DFT results

1. ZnHf4InC2 [P-6m2]: GGA-PBEsol (remark: without LO-TO splitting) highest optical phonon frequency at Γ 602 cm-1
2. Al3 As1 Ga2 P4 [Imm2, orthorhombic]: PET-OMAD-S (machine-learned potential) mean atomic volume 20.8 Å³/atom
3. La2 Li1 Na1 S2 Se4 Sr2 [Amm2, orthorhombic]: r²SCAN average high-frequency dielectric constant 5.385, polarization-averaged long-wavelength refractive index 2.321
4. Al-La-Y compound AlLa₂Y [P4mm, tetragonal]: HSE (remark: doubtful: it includes the strain energy of another functional's geometry) formation energy per atom -0.22 eV/atom
5. LaRuCuB2 [I-4m2]: vdW-DF DOS near E_F (about ±0.2 eV) 0.535 states/eV per atom
6. Zr3Mo3N4 [R32]: r2SCAN+SOC formation energy per atom -0.96 eV/atom
7. In1 O1 Se2 Y1 [P4/nmm, tetragonal]: GGA-PBEsol mean atomic volume 20.7 Å³/atom
8. Sb3Al2PAs4 [R3m]: HSE mean atomic volume 29.6 Å³/atom
9. Cd1 O6 Si1 Te1 [P312, trigonal]: HSE (remark: without LO-TO splitting) highest optical phonon frequency at Γ 766 cm-1
10. lithium titanium rhodium silicide LiTiRhSi [F-43m, cubic]: r²SCAN (remark: doubtful) hole effective mass (harmonic mean over directions) 0.952 m_0
11. Ba4SiGeO8 [Pmn21]: r2SCAN+rVV10 formation energy per atom -3.05 eV/atom
12. La-Cd compound La₃Cd [Pm-3m, cubic]: mTASK (remark: doubtful) DOS near E_F (about ±0.2 eV) 0.874 states/eV per atom, mean magnitude of the group velocity on the Fermi surface 4.147 10⁵ m/s
13. iron platinum boride FePt₃B₂ [Fmm2, orthorhombic]: r2SCAN-L DOS near E_F (about ±0.2 eV) 0.600 states/eV per atom, DOS spin polarization near E_F -36.71 %, largest local magnetic moment (spin contribution) 2.728 μB
14. Sc-Zr-Zn compound Sc₂ZrZn [P4/mmm, tetragonal]: RPA@r2SCAN formation energy per atom -0.19 eV/atom
15. Mo-Rh-Zn compound MoRh₂Zn [I4/mmm, tetragonal]: PET-OMAD-S (machine-learned potential) K_0 237 GPa
16. BeZn3S4 [P-43m]: PBEsol on HSE06 bands+SOC spherically averaged electron mobility μ_n (300 K) 358.3 cm²/Vs, μ_p at 300 K (isotropic average) 36.27 cm²/Vs